Relaxed structures from a DFT study of interstitial B at the C core of the 90° Shockley partial in SiC (F-43m)

They can include metastable forms and reference structures, such as a clean host or a free molecule. Learned potentials proposed many of the starting structures, and made any amorphous part.

The defect in the perfect supercell (BC288Si288, charge +2, net moment 0.9 μB), relaxed in r2SCAN:
577
Lattice="16.0065 -15.0911 0 16.0065 15.0911 0 0 0 12.3218" pbc="T T T"
C 16.006 -13.204 0.001
Si 17.785 -12.575 -0.001
C 12.449 -10.689 0.001
C 17.784 -10.69 -0.001
Si 14.227 -10.059 0
C 8.893 -8.174 0.001
C 14.228 -8.174 -0.001
Si 10.672 -7.545 0
C 10.671 -5.659 0
Si 7.116 -5.03 0.001
Si 12.449 -5.031 -0.001
C 7.114 -3.143 0
C 23.117 -3.142 -0.001
C 28.458 -3.123 -0.001
Si 3.561 -2.514 0.001
Si 8.893 -2.517 -0.001
C 3.555 -0.63 0.001
C 19.563 -0.629 -0.001
C 24.898 -0.625 0.001
C 30.235 -0.625 0.002
Si 0.004 0.006 0
Si 5.336 -0.002 -0.001
Si 21.338 0.003 -0.001
Si 26.675 0.01 0
C 21.342 1.887 0
C 26.677 1.888 0.002
Si 12.448 2.506 0
Si 17.788 2.511 -0.001
Si 23.12 2.518 0.001
Si 28.456 2.52 0.001
C 12.448 4.422 0.001
C 17.787 4.4 -0.001
C 23.121 4.401 0.001
Si 19.569 5.028 0
Si 24.9 5.032 0.001
C 19.565 6.916 0.001
Si 21.347 7.545 0.001
C 15.985 9.426 0.006
C 21.341 9.431 0.002
Si 17.792 10.065 0.005
C 17.781 11.945 0.002
C 10.736 9.385 0.113
Si 15.118 -12.572 1.541
C 15.117 -10.689 1.54
C 20.451 -10.69 1.538
Si 11.56 -10.058 1.541
Si 16.894 -10.06 1.539
C 11.56 -8.174 1.54
C 16.895 -8.174 1.539
C 22.228 -8.175 1.537
Si 23.989 -7.552 1.537
Si 8.006 -7.545 1.541
Si 13.338 -7.545 1.54
Si 18.669 -7.545 1.538
C 8.003 -5.659 1.541
C 13.339 -5.659 1.539
C 18.673 -5.659 1.538
C 23.987 -5.661 1.538
Si 9.783 -5.031 1.54
Si 15.115 -5.03 1.539
Si 20.443 -5.027 1.538
Si 25.681 -4.955 1.539
C 4.445 -3.144 1.541
C 9.782 -3.143 1.539
C 15.117 -3.143 1.538
C 20.451 -3.143 1.539
C 25.783 -3.122 1.542
Si 6.228 -2.515 1.54
Si 11.56 -2.518 1.539
Si 16.893 -2.516 1.538
Si 22.22 -2.507 1.54
Si 27.566 -2.493 1.543
C 0.884 -0.634 1.542
C 6.226 -0.627 1.54
C 11.56 -0.627 1.538
C 16.896 -0.629 1.539
C 22.23 -0.627 1.54
C 27.566 -0.626 1.543
Si 2.669 -0.001 1.541
Si 8.005 -0.002 1.539
Si 13.339 -0.005 1.538
Si 18.673 0 1.539
Si 24.004 0.008 1.542
Si 29.348 0.01 1.542
C 2.666 1.885 1.54
C 8.006 1.893 1.538
C 13.339 1.891 1.538
C 18.675 1.886 1.54
C 24.01 1.888 1.542
C 29.345 1.888 1.542
Si 4.444 2.512 1.539
Si 9.784 2.508 1.538
Si 15.123 2.506 1.539
Si 20.454 2.515 1.541
Si 25.787 2.52 1.542
C 9.786 4.424 1.537
C 15.121 4.4 1.539
C 20.454 4.401 1.541
C 25.788 4.402 1.542
Si 6.217 5.025 1.538
Si 11.561 4.997 1.537
Si 16.907 5.023 1.54
Si 22.234 5.031 1.542
C 16.899 6.915 1.541
C 22.232 6.917 1.541
C 11.56 7.062 1.538
Si 13.445 7.471 1.54
Si 18.686 7.543 1.542
B 11.562 8.801 1.54
C 13.201 9.383 1.541
C 18.671 9.431 1.542
Si 15.15 10.072 1.544
Si 20.458 10.062 1.541
C 15.098 11.935 1.542
Si 16.904 12.576 1.542
C 10.737 9.386 2.965
C 16.006 -13.204 3.081
Si 17.785 -12.575 3.08
C 12.449 -10.689 3.081
C 17.784 -10.689 3.079
Si 14.227 -10.059 3.08
Si 19.56 -10.062 3.079
C 8.893 -8.174 3.081
C 14.228 -8.174 3.08
C 19.562 -8.174 3.078
Si 10.672 -7.545 3.081
Si 16.004 -7.545 3.079
Si 21.332 -7.546 3.079
C 10.671 -5.659 3.08
C 16.006 -5.659 3.079
C 21.338 -5.66 3.079
Si 7.117 -5.03 3.081
Si 12.449 -5.031 3.079
Si 17.781 -5.03 3.079
Si 23.096 -5.02 3.085
C 7.114 -3.143 3.08
C 12.449 -3.143 3.079
C 17.784 -3.144 3.079
C 23.118 -3.142 3.08
C 28.458 -3.122 3.086
Si 3.562 -2.514 3.082
Si 8.893 -2.517 3.08
Si 14.227 -2.517 3.079
Si 19.558 -2.513 3.08
Si 24.882 -2.495 3.088
C 3.556 -0.629 3.081
C 8.893 -0.627 3.079
C 14.228 -0.627 3.078
C 19.563 -0.628 3.08
C 24.898 -0.624 3.083
C 30.235 -0.625 3.083
Si 0.005 0.006 3.084
Si 5.336 -0.002 3.08
Si 10.671 -0.005 3.079
Si 16.007 -0.003 3.079
Si 21.338 0.003 3.081
Si 26.675 0.01 3.085
C 5.335 1.886 3.079
C 10.671 1.891 3.078
C 16.008 1.886 3.079
C 21.342 1.887 3.081
C 26.677 1.888 3.082
Si 7.11 2.509 3.08
Si 12.448 2.508 3.075
Si 17.788 2.512 3.08
Si 23.12 2.518 3.083
Si 28.456 2.521 3.082
C 7.11 4.4 3.078
C 12.448 4.425 3.074
C 17.787 4.401 3.081
C 23.121 4.402 3.082
Si 8.879 5.01 3.086
Si 14.244 5.011 3.084
Si 19.569 5.029 3.082
Si 24.9 5.032 3.082
C 8.873 6.909 3.08
C 14.243 6.908 3.095
C 19.565 6.916 3.082
Si 16.033 7.538 3.087
Si 21.347 7.545 3.082
C 15.988 9.426 3.079
C 21.341 9.432 3.081
Si 17.794 10.064 3.079
C 17.782 11.946 3.082
Si 14.242 12.596 3.091
Si 10.617 7.472 3.167
Si 12.502 10.137 3.171
Si 15.118 -12.572 4.622
C 15.117 -10.689 4.621
C 20.452 -10.69 4.619
Si 11.56 -10.058 4.622
Si 16.894 -10.059 4.62
C 11.56 -8.174 4.621
C 16.895 -8.174 4.619
C 22.227 -8.175 4.618
Si 23.991 -7.552 4.632
Si 8.005 -7.545 4.622
Si 13.338 -7.545 4.62
Si 18.669 -7.545 4.619
C 8.003 -5.659 4.621
C 13.339 -5.658 4.62
C 18.674 -5.659 4.619
C 24.024 -5.664 4.603
Si 9.782 -5.031 4.62
Si 15.116 -5.03 4.619
Si 20.445 -5.027 4.62
Si 25.773 -5.017 4.644
C 25.798 -3.154 4.607
C 4.445 -3.144 4.621
C 9.781 -3.143 4.62
C 15.117 -3.143 4.619
C 20.452 -3.143 4.62
Si 6.227 -2.516 4.621
Si 11.56 -2.517 4.619
Si 16.894 -2.516 4.619
Si 22.222 -2.509 4.623
Si 27.568 -2.494 4.637
C 0.89 -0.628 4.622
C 6.224 -0.629 4.62
C 11.56 -0.627 4.618
C 16.896 -0.629 4.619
C 22.231 -0.628 4.622
C 27.566 -0.624 4.624
Si 2.671 0.002 4.622
Si 8.003 -0.004 4.62
Si 13.338 -0.003 4.617
Si 18.673 0 4.62
Si 24.005 0.007 4.624
Si 29.348 0.01 4.626
C 2.667 1.887 4.62
C 8.002 1.886 4.619
C 13.338 1.894 4.616
C 18.675 1.886 4.621
C 24.01 1.887 4.623
C 29.345 1.888 4.622
Si 4.445 2.514 4.62
Si 9.779 2.505 4.621
Si 15.121 2.508 4.62
Si 20.454 2.515 4.622
Si 25.788 2.52 4.623
C 9.781 4.401 4.619
C 15.12 4.4 4.622
C 20.454 4.401 4.622
C 25.788 4.402 4.622
Si 6.218 5.025 4.621
Si 11.558 5.01 4.631
Si 16.904 5.025 4.622
Si 22.234 5.031 4.622
C 11.567 6.909 4.636
C 16.9 6.916 4.624
C 22.232 6.916 4.622
Si 13.35 7.54 4.634
Si 18.684 7.544 4.623
C 13.35 9.43 4.639
C 18.669 9.431 4.62
Si 15.137 10.071 4.636
Si 20.456 10.062 4.621
C 15.119 11.949 4.625
Si 16.905 12.582 4.626
C 10.679 9.427 6.146
C 16.007 -13.204 6.161
Si 17.785 -12.574 6.161
C 12.449 -10.689 6.162
C 17.785 -10.689 6.16
Si 14.228 -10.058 6.161
Si 19.56 -10.061 6.16
C 8.893 -8.174 6.162
C 14.228 -8.173 6.16
C 19.562 -8.174 6.158
Si 10.671 -7.545 6.161
Si 16.004 -7.545 6.16
Si 21.334 -7.547 6.16
C 10.67 -5.659 6.161
C 16.007 -5.658 6.16
C 21.348 -5.66 6.155
Si 7.116 -5.031 6.161
Si 12.449 -5.031 6.16
Si 17.782 -5.029 6.16
Si 23.118 -5.026 6.162
C 7.113 -3.144 6.161
C 12.449 -3.143 6.159
C 17.785 -3.144 6.159
C 23.123 -3.146 6.158
C 28.458 -3.141 6.164
Si 3.562 -2.513 6.162
Si 8.893 -2.517 6.16
Si 14.226 -2.516 6.159
Si 19.559 -2.514 6.16
Si 24.894 -2.513 6.165
C 3.557 -0.628 6.161
C 8.892 -0.629 6.16
C 14.227 -0.626 6.158
C 19.563 -0.629 6.161
C 24.902 -0.634 6.16
C 30.235 -0.627 6.163
Si 0.003 0.005 6.163
Si 5.337 -0.001 6.161
Si 10.67 -0.005 6.16
Si 16.006 -0.003 6.159
Si 21.339 0.002 6.162
Si 26.677 0.009 6.165
C 5.335 1.886 6.16
C 10.671 1.886 6.159
C 16.007 1.886 6.16
C 21.342 1.886 6.162
C 26.677 1.888 6.163
Si 7.111 2.51 6.16
Si 12.449 2.507 6.161
Si 17.787 2.513 6.161
Si 23.12 2.517 6.163
Si 28.456 2.52 6.163
C 7.112 4.401 6.159
C 12.452 4.4 6.161
C 17.786 4.401 6.162
C 23.121 4.401 6.163
Si 8.886 5.022 6.163
Si 14.233 5.023 6.162
Si 19.568 5.029 6.162
Si 24.9 5.032 6.162
C 8.891 6.915 6.159
C 14.23 6.916 6.162
C 19.565 6.917 6.163
Si 10.663 7.538 6.176
Si 16.016 7.544 6.164
Si 21.346 7.546 6.162
C 16.01 9.431 6.165
C 21.34 9.432 6.161
Si 12.455 10.072 6.178
Si 17.794 10.064 6.165
C 17.786 11.948 6.163
Si 14.235 12.586 6.167
Si 15.118 -12.572 7.702
C 15.117 -10.688 7.701
C 20.451 -10.69 7.699
Si 11.56 -10.058 7.702
Si 16.894 -10.059 7.7
C 11.56 -8.174 7.701
C 16.895 -8.174 7.699
C 22.229 -8.175 7.698
Si 8.005 -7.545 7.702
Si 13.338 -7.545 7.7
Si 18.67 -7.545 7.699
Si 23.999 -7.55 7.698
C 8.002 -5.659 7.702
C 13.338 -5.658 7.7
C 18.678 -5.659 7.698
C 24.014 -5.661 7.699
Si 9.782 -5.031 7.701
Si 15.115 -5.03 7.699
Si 20.452 -5.028 7.698
Si 25.779 -5.023 7.701
C 4.447 -3.144 7.702
C 9.781 -3.144 7.7
C 15.116 -3.142 7.699
C 20.454 -3.144 7.699
C 25.792 -3.147 7.702
Si 6.227 -2.516 7.701
Si 11.56 -2.518 7.7
Si 16.893 -2.515 7.699
Si 22.227 -2.512 7.701
Si 27.568 -2.504 7.703
C 0.89 -0.628 7.702
C 6.224 -0.629 7.701
C 11.56 -0.629 7.699
C 16.895 -0.629 7.699
C 22.232 -0.631 7.702
C 27.567 -0.627 7.703
Si 2.67 0.002 7.702
Si 8.003 -0.004 7.7
Si 13.338 -0.005 7.699
Si 18.672 0 7.7
Si 24.008 0 7.703
Si 29.347 0.008 7.703
C 2.667 1.887 7.701
C 8.003 1.886 7.699
C 13.339 1.886 7.699
C 18.674 1.886 7.701
C 24.011 1.883 7.703
C 29.345 1.888 7.703
Si 4.445 2.514 7.7
Si 9.779 2.508 7.699
Si 15.119 2.51 7.7
Si 20.453 2.516 7.702
Si 25.788 2.519 7.703
C 9.781 4.4 7.698
C 15.118 4.401 7.7
C 20.453 4.401 7.702
C 25.788 4.402 7.702
Si 6.219 5.027 7.699
Si 11.558 5.021 7.699
Si 16.901 5.027 7.701
Si 22.233 5.031 7.702
C 11.562 6.915 7.699
C 16.897 6.916 7.702
C 22.232 6.917 7.702
Si 13.343 7.543 7.701
Si 18.681 7.545 7.703
C 13.341 9.431 7.702
C 18.676 9.432 7.703
Si 15.126 10.067 7.703
Si 20.458 10.061 7.702
C 15.119 11.948 7.703
Si 16.902 12.581 7.702
C 16.006 -13.204 9.242
Si 17.785 -12.574 9.241
C 12.449 -10.689 9.242
C 17.784 -10.689 9.24
Si 14.227 -10.059 9.241
Si 19.56 -10.061 9.239
C 8.893 -8.174 9.242
C 14.228 -8.174 9.241
C 19.562 -8.174 9.239
Si 10.671 -7.545 9.242
Si 16.004 -7.545 9.24
Si 21.333 -7.547 9.236
C 10.67 -5.659 9.241
C 16.007 -5.658 9.239
C 21.347 -5.66 9.242
Si 7.115 -5.031 9.243
Si 12.449 -5.031 9.24
Si 17.782 -5.03 9.238
Si 23.116 -5.026 9.236
C 7.113 -3.144 9.242
C 12.449 -3.143 9.24
C 17.785 -3.144 9.239
C 23.123 -3.146 9.243
C 28.458 -3.142 9.242
Si 3.562 -2.514 9.242
Si 8.893 -2.518 9.241
Si 14.226 -2.516 9.24
Si 19.559 -2.514 9.239
Si 24.894 -2.514 9.239
C 3.557 -0.629 9.242
C 8.892 -0.629 9.24
C 14.227 -0.627 9.24
C 19.563 -0.629 9.24
C 24.902 -0.635 9.246
C 30.235 -0.627 9.243
Si 0.003 0.005 9.242
Si 5.336 -0.001 9.24
Si 10.67 -0.006 9.239
Si 16.006 -0.003 9.24
Si 21.339 0.002 9.241
Si 26.677 0.008 9.241
C 5.335 1.886 9.24
C 10.671 1.885 9.239
C 16.007 1.886 9.24
C 21.342 1.886 9.242
C 26.677 1.887 9.243
Si 7.111 2.51 9.238
Si 12.449 2.506 9.237
Si 17.787 2.512 9.241
Si 23.12 2.517 9.242
Si 28.456 2.52 9.242
C 7.112 4.401 9.238
C 12.451 4.399 9.237
C 17.786 4.401 9.241
C 23.121 4.401 9.242
Si 8.885 5.021 9.234
Si 14.232 5.022 9.238
Si 19.567 5.029 9.242
Si 24.9 5.032 9.242
C 8.89 6.915 9.237
C 14.229 6.915 9.24
C 19.564 6.916 9.242
Si 10.662 7.537 9.224
Si 16.015 7.544 9.24
Si 21.346 7.545 9.242
C 16.009 9.431 9.241
C 21.34 9.432 9.244
Si 12.454 10.072 9.226
Si 17.793 10.063 9.241
C 17.786 11.947 9.243
Si 14.234 12.585 9.239
C 10.679 9.426 9.255
Si 15.118 -12.572 10.782
C 15.117 -10.689 10.782
C 20.451 -10.69 10.78
Si 11.56 -10.058 10.782
Si 16.894 -10.059 10.78
C 11.56 -8.174 10.782
C 16.895 -8.174 10.78
C 22.226 -8.175 10.778
Si 23.989 -7.553 10.764
Si 8.005 -7.545 10.782
Si 13.338 -7.545 10.781
Si 18.669 -7.545 10.778
C 8.003 -5.659 10.782
C 13.339 -5.659 10.78
C 18.673 -5.659 10.778
C 24.022 -5.665 10.794
Si 9.782 -5.031 10.781
Si 15.116 -5.03 10.78
Si 20.444 -5.028 10.777
Si 25.77 -5.02 10.758
C 25.798 -3.156 10.798
C 4.445 -3.145 10.783
C 9.781 -3.143 10.781
C 15.117 -3.143 10.78
C 20.451 -3.144 10.779
Si 6.226 -2.516 10.782
Si 11.56 -2.517 10.78
Si 16.893 -2.516 10.779
Si 22.222 -2.509 10.778
Si 27.567 -2.495 10.769
C 0.889 -0.628 10.783
C 6.224 -0.629 10.781
C 11.56 -0.627 10.78
C 16.896 -0.629 10.78
C 22.231 -0.628 10.781
C 27.566 -0.625 10.783
Si 2.67 0.002 10.781
Si 8.002 -0.004 10.78
Si 13.338 -0.003 10.781
Si 18.673 -0.001 10.78
Si 24.005 0.006 10.781
Si 29.348 0.009 10.781
C 2.667 1.887 10.781
C 8.002 1.886 10.779
C 13.338 1.892 10.782
C 18.675 1.886 10.781
C 24.01 1.886 10.782
C 29.345 1.888 10.783
Si 4.445 2.514 10.78
Si 9.778 2.505 10.776
Si 15.121 2.507 10.779
Si 20.453 2.515 10.782
Si 25.788 2.52 10.783
C 9.78 4.4 10.777
C 15.12 4.399 10.778
C 20.454 4.401 10.782
C 25.788 4.402 10.783
Si 6.217 5.025 10.776
Si 11.557 5.009 10.766
Si 16.904 5.024 10.78
Si 22.234 5.03 10.782
C 11.566 6.907 10.762
C 16.899 6.915 10.78
C 22.232 6.916 10.783
Si 13.348 7.538 10.769
Si 18.683 7.544 10.782
C 13.349 9.428 10.766
C 18.668 9.431 10.786
Si 15.136 10.07 10.77
Si 20.456 10.061 10.784
C 15.118 11.948 10.782
Si 16.904 12.582 10.78
Si 10.617 7.472 12.231
Si 12.5 10.135 12.234
Si 19.559 -10.062 12.319
C 19.561 -8.175 12.319
Si 16.004 -7.545 12.32
Si 21.331 -7.546 12.317
C 16.006 -5.659 12.32
C 21.337 -5.66 12.318
Si 17.781 -5.03 12.319
Si 23.095 -5.021 12.313
C 12.449 -3.143 12.32
C 17.784 -3.144 12.32
Si 14.227 -2.517 12.32
Si 19.558 -2.513 12.319
Si 24.882 -2.496 12.316
C 8.893 -0.627 12.32
C 14.228 -0.627 12.32
Si 10.671 -0.005 12.32
Si 16.007 -0.004 12.32
C 5.334 1.886 12.321
C 10.671 1.891 12.32
C 16.007 1.886 12.32
Si 7.11 2.508 12.318
C 7.11 4.4 12.319
Si 8.878 5.011 12.31
Si 14.244 5.009 12.316
C 8.872 6.908 12.315
C 14.242 6.907 12.307
Si 16.031 7.537 12.318
Si 14.243 12.596 12.316
